DFT results

Compound; Space group; Case; Method; Result
tetragonal TaCo; P4/mmm; on the lattice of TaPd; LDA+SOC; "electronic density of states near the Fermi level (within about 0.2 eV) 1.394 states/eV per atom; highest spin moment of any atom 0.003 Bohr magnetons"
orthorhombic Hf₂SnGeO₈; Imm2; -; PBEsol; energy per atom referenced to the Immm atomic arrangement 27.90 meV/atom
cubic Cu₄GeSb₃; Pm3̄m; -; r2SCAN; E_f 0.25 eV per atom
monoclinic Mn₃Pt₅; P2/m; -1% biaxial strain in the (001) plane; PBEsol; net magnetization 0.00 μ_B/atom
orthorhombic Ca₂Hf₂S₃O₃; Fmm2; -; PBEsol; "density 5.556 g/cm^3; average nearest-neighbor distance 2.237 angstrom; a 8.709 angstrom; cell length b 10.13 angstrom; unit-cell parameter c 7.877 angstrom; ⟨d_NN⟩ (Hf site, 2-fold coordination) 2.013 angstrom"
monoclinic Pb₄Sn₃S₆Se; Cm; -2% uniaxial strain along [010]; SG4; "E_strain 1.906 meV/atom; applied uniaxial stress (σ > 0 for tension) -1.187 GPa"
Ga3SbAs4; P3m1; -; LDA; average volume per atom 24.5 Å^3/atom
orthorhombic Ti₆MoCu; Pmmm; -; HISS; electronic density of states near the Fermi level (within about 0.2 eV) 0.921 states/eV per atom
tetragonal Mg₂PdAl; P4/mmm; -2.4% uniaxial strain along [100]; MACE-MPA-0 (machine-learned potential); average volume per atom 17.2 Å^3/atom
orthorhombic CrSn; P2₁2₁2₁; -; PBEsol; E_f 0.31 eV per atom
monoclinic Ba₂BiTaO₆; -; -; r2SCAN; "strong-absorption onset (α = 10 μm⁻¹) 3.629 eV; power reflection coefficient at 589 nm 16.69 %; refractive index at a wavelength of 589 nm 2.381; k (589 nm) 0.000; refractive index at a wavelength of 193 nm 1.896; k (193 nm) 1.523"
Li2CsAsI6; R-3; -; PBEsol; θ_D from elastic constants 116.6 K